Simulation summary

(101) face of alpha-cristobalite SiO₂ carrying 4.9 hydroxyls per square nanometre as single silanols, C atom (in C3H7Cl2Si; bonded to 3 H and C) of the adsorbed product of the step O-H* + Si(nPr)Cl3 → O-Si(nPr)Cl2* + HCl, coverage 0.61 per nm²
functional: HSE06 ΔSCF on r2SCAN+rVV10 geometries
remark: its lab check passed, but had no case like this; the product may have lower forms
core-level C 1s binding energy (from the vacuum level of the adsorbate-free surface, calibrated to one measured line): 290.16 eV

bare α-Al2O3(0001), C atom (in C3H5O2; bonded to 2 H and 2 C) of reacted EtCOOH (split into C3H5O2 (on Al) and H (on O)), coverage 0.73 per nm²
functional: r2SCAN ΔSCF on r2SCAN+rVV10 geometries
remark: other products may be lower
core-level C 1s binding energy (from the vacuum level of the adsorbate-free surface, calibrated to one measured line): 290.59 eV

clean Mo(110), C atom (in C4H10Al; bonded to 3 H and C; 3.9 Å above the adsorbate-free surface's top heavy atom) of reacted AlEt3 (split into C4H10Al (on Mo) and C2H5 (on Mo)), coverage 0.89 per nm²
functional: PBEsol ΔSCF on r2SCAN+rVV10 geometries
remark: its lab check passed, but had no case like this; other products may be lower
core-level C 1s binding energy (from the Fermi level, calibrated to one measured line): 284.45 eV

clean monoclinic HfO₂(1̄11) surface, C atom (bonded to 3 H and Al, and to Hf of the surface) of intact adsorbed AlMe2Cl, coverage 0.76 per nm²
functional: PBEsol ΔSCF on r2SCAN+rVV10 geometries
remark: its lab check passed, but had no case like this
core-level C 1s binding energy (from the vacuum level of the adsorbate-free surface, calibrated to one measured line): 288.86 eV

H/Ru(0001) (1 ML, fcc hollow), C atom (in CH4, which has no bond to the surface; bonded to 4 H) of reacted AlMe2(OiPr) (split into C4H10AlO (on Ru) and CH4 (with H from the slab, with no bond to the surface)), coverage 0.99 per nm²
functional: r2SCAN ΔSCF on r2SCAN+rVV10 geometries
remark: its lab check passed, but had no case like this; other products may be lower; the hole is probably overscreened in this small cell
core-level C 1s binding energy (from the Fermi level, calibrated to one measured line): 284.56 eV

OH/H-terminated Si(100)-(2×1) (one of each per dimer, all OH on the same side of the dimer row), C atom (bonded to 2 H, C and Al; one of 3 alike) of intact adsorbed AlEt3, coverage 0.85 per nm²
functional: PBEsol ΔSCF on r2SCAN+rVV10 geometries
remark: its lab check passed, but had no case like this
core-level C 1s binding energy (from the vacuum level of the adsorbate-free surface, calibrated to one measured line): 287.20 eV